- amorphous multicomponent oxide with In, Ga and Zn cations in a mole ratio of 1:2:1, O atom (bonded to 1 In and 2 Ga; to 1 In, 2 Ga and 1 Zn without the defect; 2.00 Å from the defect) at an O vacancy (charge 0; the missing O was bonded to 2 Ga and 2 Zn; nearest metals Ga at 1.3 Å, Zn at 1.8 Å, Zn at 2.0 Å, Ga at 2.4 Å and Ga at 3.2 Å): r2SCAN meta-GGA (remark: not checked against measurements; a learned potential made the glass; includes a lasting rearrangement of the glass; with the core hole its sign may differ) initial-state oxygen 1s core-electron binding energy minus its mean value in the film without defects 0.19 eV, ΔE_B(O 1s, initial state) with respect to the same site in the defect-free cell 0.16 eV
- amorphous Ga-Zn oxide (Ga:Zn = 1:2), O atom (bonded to 1 Ga and 2 Zn; 3.96 Å from the defect) at interstitial H (charge -1; as H on metal; nearest metals Zn at 1.7 Å, Zn at 1.7 Å, Zn at 2.6 Å, Ga at 2.7 Å and Zn at 2.7 Å): r2SCAN meta-GGA (remark: not checked against measurements; a learned potential made the glass; usually not the lowest form at this charge; without the cell's charged background, about 0.2 eV higher per unit of positive charge; with the core hole its sign may differ) initial-state oxygen 1s core-electron binding energy minus its mean value in the film without defects -0.48 eV, ΔE_B(O 1s, initial state) with respect to the same site in the defect-free cell -0.45 eV
- amorphous multicomponent oxide with In, Ga and Zn cations in a mole ratio of 2:3:1, O atom (bonded to 2 In and 1 Ga; 2.71 Å from the defect) at interstitial H (charge +1; as a hydroxyl; nearest metals Zn at 2.3 Å, Ga at 2.6 Å, In at 2.6 Å, In at 2.7 Å and Ga at 2.9 Å): r2SCAN meta-GGA (remark: not checked against measurements; a learned potential made the glass; without the cell's charged background, about 0.2 eV higher per unit of positive charge; with the core hole its sign may differ) initial-state oxygen 1s core-electron binding energy minus its mean value in the film without defects -0.07 eV, ΔE_B(O 1s, initial state) with respect to the same site in the defect-free cell 0.14 eV
- amorphous multicomponent oxide with In, Ga and Zn cations in a mole ratio of 4:1:1, O atom (bonded to 4 In; 3.30 Å from the defect) at an O vacancy holding two H (charge +2; as one H on metal and a hydroxyl; the missing O was bonded to 4 In; nearest metals In at 2.1 Å, In at 2.3 Å, In at 2.5 Å, In at 2.6 Å and Ga at 3.3 Å): r2SCAN meta-GGA (remark: not checked against measurements; a learned potential made the glass; without the cell's charged background, about 0.2 eV higher per unit of positive charge; with the core hole its sign may differ) initial-state oxygen 1s core-electron binding energy minus its mean value in the film without defects 0.31 eV, ΔE_B(O 1s, initial state) with respect to the same site in the defect-free cell 0.13 eV
- non-crystalline Ga₂O₃, O atom (bonded to 3 Ga; 3.89 Å from the defect) at interstitial H (charge +1; as a hydroxyl; nearest metals Ga at 2.5 Å, Ga at 2.5 Å, Ga at 2.8 Å, Ga at 2.9 Å and Ga at 3.2 Å): r2SCAN meta-GGA (remark: not checked against measurements; a learned potential made the glass; includes a lasting rearrangement of the glass; without the cell's charged background, about 0.2 eV higher per unit of positive charge; with the core hole its sign may differ) initial-state oxygen 1s core-electron binding energy minus its mean value in the film without defects 0.87 eV, ΔE_B(O 1s, initial state) with respect to the same site in the defect-free cell 0.18 eV
- amorphous In-Ga-Zn oxide (In:Ga:Zn = 3:2:1), O atom (bonded to 2 In and 1 Ga; 3.06 Å from the defect) at an O vacancy holding one H (charge -1; as H on metal; the missing O was bonded to 2 In, 1 Ga and 1 Zn; nearest metals Ga at 2.1 Å, In at 2.1 Å, Zn at 2.5 Å, In at 2.5 Å and In at 3.6 Å): r2SCAN meta-GGA (remark: not checked against measurements; a learned potential made the glass; metals trap two of the electrons, and in HSE06 such forms are almost never as stable as charge +1; includes a lasting rearrangement of the glass; without the cell's charged background, about 0.2 eV higher per unit of positive charge; with the core hole its sign may differ) initial-state oxygen 1s core-electron binding energy minus its mean value in the film without defects 0.10 eV, ΔE_B(O 1s, initial state) with respect to the same site in the defect-free cell -0.25 eV
- amorphous multicomponent oxide with In, Ga and Zn cations in a mole ratio of 3:1:1, O atom (bonded to 3 In; 2.81 Å from the defect) at an O vacancy holding two H (charge 0; as two H on metals; the missing O was bonded to 2 In and 1 Ga; nearest metals In at 1.8 Å, Ga at 2.0 Å, In at 2.9 Å, Zn at 3.1 Å and In at 3.3 Å): r2SCAN meta-GGA (remark: not checked against measurements; a learned potential made the glass; includes a lasting rearrangement of the glass; with the core hole its sign may differ) initial-state oxygen 1s core-electron binding energy minus its mean value in the film without defects -0.22 eV, ΔE_B(O 1s, initial state) with respect to the same site in the defect-free cell -0.04 eV
- amorphous gallium zinc oxide with an atomic Ga:Zn ratio of 5:1, O atom (bonded to 2 Ga; to 3 Ga without the defect; 3.76 Å from the defect) at interstitial H (charge -1; as a hydroxyl; nearest metals Ga at 2.4 Å, Ga at 2.5 Å, Ga at 2.8 Å, Ga at 3.0 Å and Ga at 3.2 Å): r2SCAN meta-GGA (remark: not checked against measurements; a learned potential made the glass; metals trap two of the electrons; includes a lasting rearrangement of the glass; without the cell's charged background, about 0.2 eV higher per unit of positive charge; with the core hole its sign may differ) initial-state oxygen 1s core-electron binding energy minus its mean value in the film without defects -0.72 eV, ΔE_B(O 1s, initial state) with respect to the same site in the defect-free cell -0.75 eV
- amorphous In2O3, O atom (bonded to 4 In; 3.32 Å from the defect) at an O vacancy (charge 0; the missing O was bonded to 4 In; nearest metals In at 1.9 Å, In at 2.0 Å, In at 2.4 Å, In at 2.5 Å and In at 3.6 Å): r2SCAN meta-GGA (remark: not checked against measurements; a learned potential made the glass; it may ionize in a larger cell; with the core hole its sign may differ) initial-state oxygen 1s core-electron binding energy minus its mean value in the film without defects 0.51 eV, ΔE_B(O 1s, initial state) with respect to the same site in the defect-free cell -0.12 eV
- amorphous Ga-Zn oxide (Ga:Zn = 1:1), O atom (bonded to 2 Ga and 1 Zn; 3.28 Å from the defect) at an O vacancy (charge +2; the missing O was bonded to 2 Ga and 1 Zn; nearest metals Zn at 2.5 Å, Ga at 2.9 Å, Ga at 2.9 Å, Zn at 2.9 Å and Ga at 3.1 Å): r2SCAN meta-GGA (remark: not checked against measurements; a learned potential made the glass; includes a lasting rearrangement of the glass; without the cell's charged background, about 0.2 eV higher per unit of positive charge; with the core hole its sign may differ) initial-state oxygen 1s core-electron binding energy minus its mean value in the film without defects 0.49 eV, ΔE_B(O 1s, initial state) with respect to the same site in the defect-free cell -0.05 eV
- amorphous indium zinc oxide with an atomic In:Zn ratio of 1:5, O atom (bonded to 2 In and 1 Zn; to 2 In and 2 Zn without the defect; 2.43 Å from the defect) at an O vacancy holding two H (charge 0; as two H on metals; the missing O was bonded to 2 In and 2 Zn; nearest metals Zn at 1.9 Å, In at 2.2 Å, In at 2.5 Å, Zn at 2.7 Å and Zn at 3.6 Å): r2SCAN meta-GGA (remark: not checked against measurements; a learned potential made the glass; with the core hole its sign may differ) initial-state oxygen 1s core-electron binding energy minus its mean value in the film without defects -0.03 eV, ΔE_B(O 1s, initial state) with respect to the same site in the defect-free cell -0.10 eV
- amorphous In-Ga-Zn oxide (In:Ga:Zn = 1:3:6), O atom (bonded to 1 Ga and 2 Zn; 1.66 Å from the defect) at interstitial H (charge -1; as a hydroxyl; nearest metals Zn at 2.3 Å, Zn at 2.3 Å, Zn at 2.6 Å, Zn at 2.7 Å and In at 2.8 Å): r2SCAN meta-GGA (remark: not checked against measurements; a learned potential made the glass; metals trap two of the electrons, and in HSE06 such forms are almost never as stable as charge +1; without the cell's charged background, about 0.2 eV higher per unit of positive charge; with the core hole its sign may differ) initial-state oxygen 1s core-electron binding energy minus its mean value in the film without defects 0.02 eV, ΔE_B(O 1s, initial state) with respect to the same site in the defect-free cell 0.36 eV
- amorphous indium zinc oxide with an atomic In:Zn ratio of 1:1, O atom (bonded to 2 In and 2 Zn; 2.93 Å from the defect) at interstitial H (charge +1; as a hydroxyl; nearest metals Zn at 2.3 Å, Zn at 2.3 Å, Zn at 2.6 Å, In at 2.6 Å and In at 2.8 Å): r2SCAN meta-GGA (remark: not checked against measurements; a learned potential made the glass; without the cell's charged background, about 0.2 eV higher per unit of positive charge; with the core hole its sign may differ) initial-state oxygen 1s core-electron binding energy minus its mean value in the film without defects 0.16 eV, ΔE_B(O 1s, initial state) with respect to the same site in the defect-free cell -0.15 eV
- amorphous In-Zn oxide (In:Zn = 1:2), O atom (bonded to 2 In and 2 Zn; 1.99 Å from the defect) at interstitial H (charge -1; as a hydroxyl; nearest metals Zn at 2.5 Å, Zn at 2.6 Å, Zn at 2.6 Å, In at 2.7 Å and In at 2.7 Å): r2SCAN meta-GGA (remark: not checked against measurements; a learned potential made the glass; it may ionize in a larger cell; metals trap two of the electrons, and in HSE06 such forms are almost never as stable as charge +1; includes a lasting rearrangement of the glass; without the cell's charged background, about 0.2 eV higher per unit of positive charge; with the core hole its sign may differ) initial-state oxygen 1s core-electron binding energy minus its mean value in the film without defects 0.41 eV, ΔE_B(O 1s, initial state) with respect to the same site in the defect-free cell 0.09 eV
- amorphous In-Ga oxide (In:Ga = 2:1), O atom (bonded to 3 In; 2.62 Å from the defect) at an O vacancy with one H 4.3 Å away (charge -1; as H on metal; the missing O was bonded to 2 In and 1 Ga; the metals nearest to the vacant site are In at 1.8 Å, In at 2.0 Å, In at 2.2 Å, In at 2.3 Å and In at 3.8 Å): r2SCAN meta-GGA (remark: not checked against measurements; a learned potential made the glass; it may ionize in a larger cell; metals trap two of the electrons, and in HSE06 such forms are almost never as stable as charge +1; without the cell's charged background, about 0.2 eV higher per unit of positive charge; with the core hole its sign may differ) initial-state oxygen 1s core-electron binding energy minus its mean value in the film without defects 0.17 eV, ΔE_B(O 1s, initial state) with respect to the same site in the defect-free cell 0.29 eV
- amorphous indium gallium oxide with an atomic In:Ga ratio of 1:1, O atom (bonded to 3 In and 1 Ga; 3.30 Å from the defect) at interstitial H (charge -1; as a hydroxyl; nearest metals Ga at 2.3 Å, Ga at 2.6 Å, In at 2.6 Å, Ga at 2.6 Å and In at 2.7 Å): r2SCAN meta-GGA (remark: not checked against measurements; a learned potential made the glass; metals trap two of the electrons, and in HSE06 such forms are almost never as stable as charge +1; includes a lasting rearrangement of the glass; without the cell's charged background, about 0.2 eV higher per unit of positive charge; with the core hole its sign may differ) initial-state oxygen 1s core-electron binding energy minus its mean value in the film without defects -0.07 eV, ΔE_B(O 1s, initial state) with respect to the same site in the defect-free cell 0.05 eV
- amorphous multicomponent oxide with In, Ga and Zn cations in a mole ratio of 1:4:1, O atom (bonded to 1 In and 2 Ga; 3.07 Å from the defect) at interstitial H (charge -1; as a hydroxyl; nearest metals Zn at 2.4 Å, Ga at 2.5 Å, In at 2.6 Å, Zn at 2.7 Å and Zn at 2.7 Å): r2SCAN meta-GGA (remark: not checked against measurements; a learned potential made the glass; it may ionize in a larger cell; metals trap two of the electrons, and in HSE06 such forms are almost never as stable as charge +1; without the cell's charged background, about 0.2 eV higher per unit of positive charge; with the core hole its sign may differ) initial-state oxygen 1s core-electron binding energy minus its mean value in the film without defects 0.26 eV, ΔE_B(O 1s, initial state) with respect to the same site in the defect-free cell 0.11 eV
- amorphous multicomponent oxide with In, Ga and Zn cations in a mole ratio of 1:3:2, O atom (bonded to 2 In and 2 Zn; 3.42 Å from the defect) at interstitial H (charge -1; as H on metal; nearest metals In at 1.8 Å, In at 2.3 Å, Ga at 2.4 Å, Ga at 2.7 Å and Ga at 3.1 Å): r2SCAN meta-GGA (remark: not checked against measurements; a learned potential made the glass; usually not the lowest form at this charge; includes a lasting rearrangement of the glass; without the cell's charged background, about 0.2 eV higher per unit of positive charge; with the core hole its sign may differ) initial-state oxygen 1s core-electron binding energy minus its mean value in the film without defects 0.03 eV, ΔE_B(O 1s, initial state) with respect to the same site in the defect-free cell -0.13 eV
- amorphous indium zinc oxide with an atomic In:Zn ratio of 2:1, O atom (bonded to 2 In and 2 Zn; 3.50 Å from the defect) at an O vacancy (charge 0; the missing O was bonded to 3 In and 1 Zn; nearest metals In at 1.7 Å, In at 2.2 Å, Zn at 2.3 Å, In at 2.7 Å and Zn at 3.4 Å): r2SCAN meta-GGA (remark: not checked against measurements; a learned potential made the glass; it may ionize in a larger cell; with the core hole its sign may differ) initial-state oxygen 1s core-electron binding energy minus its mean value in the film without defects 0.21 eV, ΔE_B(O 1s, initial state) with respect to the same site in the defect-free cell 0.08 eV
- amorphous gallium zinc oxide with an atomic Ga:Zn ratio of 2:1, O atom (neighbours Ga at 1.84 Å (which has 4 O), Ga at 1.87 Å (4 O), Zn at 1.93 Å (4 O)), undefected host, quenched structure no. 5: r2SCAN meta-GGA (remark: not checked against measurements; a learned potential made the glass) initial-state oxygen 1s core-electron binding energy minus its mean value in the film without defects 0.14 eV
- amorphous InGaZnO4 of low density (5.53 g/cm³), O atom (bonded to 2 Ga and 1 Zn; 3.26 Å from the defect) at interstitial H (charge -1; as H on metal; nearest metals Ga at 1.5 Å, Ga at 2.7 Å, Ga at 2.8 Å, Ga at 3.2 Å and Zn at 3.3 Å): r2SCAN meta-GGA (remark: not checked against measurements; a learned potential made the glass; usually not the lowest form at this charge; includes a lasting rearrangement of the glass; without the cell's charged background, about 0.2 eV higher per unit of positive charge; with the core hole its sign may differ) initial-state oxygen 1s core-electron binding energy minus its mean value in the film without defects 0.28 eV, ΔE_B(O 1s, initial state) with respect to the same site in the defect-free cell 0.17 eV
- amorphous In-Zn oxide (In:Zn = 5:1), O atom (bonded to 4 In; 2.94 Å from the defect) at interstitial H (charge -1; as H on metal; nearest metals In at 1.8 Å, In at 1.9 Å, In at 2.1 Å, Zn at 3.1 Å and In at 3.4 Å): r2SCAN meta-GGA (remark: not checked against measurements; a learned potential made the glass; the structure isn't a minimum in HSE06; usually not the lowest form at this charge; without the cell's charged background, about 0.2 eV higher per unit of positive charge; with the core hole its sign may differ) initial-state oxygen 1s core-electron binding energy minus its mean value in the film without defects 0.48 eV, ΔE_B(O 1s, initial state) with respect to the same site in the defect-free cell 0.07 eV
- amorphous indium gallium oxide with an atomic In:Ga ratio of 1:2, O atom (bonded to 2 In and 2 Ga; 3.52 Å from the defect) at an O vacancy with one H 2.7 Å away (charge -1; as H on metal; the missing O was bonded to 1 In and 2 Ga; the metals nearest to the vacant site are Ga at 0.8 Å, In at 2.3 Å, Ga at 2.8 Å, Ga at 3.2 Å and Ga at 3.5 Å): r2SCAN meta-GGA (remark: not checked against measurements; a learned potential made the glass; metals trap two of the electrons, and in HSE06 such forms are almost never as stable as charge +1; without the cell's charged background, about 0.2 eV higher per unit of positive charge; with the core hole its sign may differ) initial-state oxygen 1s core-electron binding energy minus its mean value in the film without defects -0.34 eV, ΔE_B(O 1s, initial state) with respect to the same site in the defect-free cell 0.08 eV
- amorphous multicomponent oxide with In, Ga and Zn cations in a mole ratio of 2:1:3, O atom (bonded to 1 In and 2 Ga; 2.53 Å from the defect) at an O vacancy holding two H (charge 0; as two H on metals; the missing O was bonded to 3 In and 1 Zn; nearest metals In at 2.0 Å, In at 2.1 Å, Zn at 2.5 Å, In at 2.6 Å and Zn at 3.2 Å): r2SCAN meta-GGA (remark: not checked against measurements; a learned potential made the glass; with the core hole its sign may differ) initial-state oxygen 1s core-electron binding energy minus its mean value in the film without defects 0.07 eV, ΔE_B(O 1s, initial state) with respect to the same site in the defect-free cell -0.02 eV